DFT results

r2SCAN with HSE06 band edges gives a La dopant on a Ca site in inverse perovskite Ca3SnO a transition level above valence band (+1/0) of 0.37 eV and a transition level below conduction band (+1/0) of 0.00 eV.
DFT-r2SCAN predicts that a self-trapped hole (STH) in BaGeOF4 (space group Pbcm) has a trapping energy of 1.08 eV, a level above valence band of 2.70 eV and a distortion energy of 1.62 eV.
DFT-HSE06 predicts that a Ga vacancy paired with an O dopant on a P site in GaP (remark: shallow levels aren't counted) has a highest stable charge of 0 e and a lowest stable charge of -2 e.
DFT-HSE06 predicts that the (100) surface of BaCuV2O7 (space group Pnma) (ending in Ba over 2 O, from the bulk band edges) has an ionization energy of 5.69 eV.
DFT-r2SCAN gives a (111)-oriented surface of V3Co20B6 (space group Fm-3m) (terminated by 3 Co over 3 Co and 3 B) a moment within spheres of topmost atoms (Co) of 1.72 μB and a moment within spheres of topmost atoms (V) of 0.60 μB.
r2SCAN+rVV10 with HSE06 band edges gives Li on Mg's site in MgCd4S5 (space group R3m) a zero phonon line (electron capture at charge 0) of 2.06 eV, a relaxation energy (electron capture at charge 0) of 0.83 eV, a mean phonon energy (electron capture at charge 0) of 25 meV, a lower bound on the Huang Rhys factor (electron capture at charge 0) of 33.5, a classical barrier to nonradiative capture (electron capture at charge 0) of 0.45 eV and an emission peak if radiative (electron capture at charge 0) of 1.23 eV.
DFT-r2SCAN gives the (102) surface of La2NiGa12 (space group P4/nbm) (ending in Ga over 2 Ga, Ga, 2 Ga, Ga, La2Ni and 2 Ga) a work function of 4.25 eV.
DFT-r2SCAN predicts that a (110)-oriented surface of PuOsB4 (space group Cmmm) (terminated by 2 B over Pu) has a surface energy of 2.86 J/m2.
DD-RSH-CAM predicts that interstitial H in scheelite-type CaMoO4 (space group I41/a) has an emission width at 300 K (hole capture at charge 0) of 0.79 eV.
r2SCAN with HSE06 band edges predicts that a Zn dopant on a Cu site in AgCu2PSe4 (space group I-42m) (remark: further charges may be stable) has a transition level above valence band (+1/0) of 1.24 eV and a transition level below conduction band (+1/0) of 0.01 eV.
DFT-r2SCAN gives the (110) surface of defect chalcopyrite ZnGa2Se4 (space group I-4) (ending in half a plane of GaSe2 over Se, from the bulk band edges) an electron affinity of 4.52 eV.
DFT-HSE06 predicts that a (100)-oriented surface of Ba2P7Br (space group P2_1/m) (terminated by Br over Ba and 2 P, from the bulk band edges) has an electron affinity of 3.21 eV.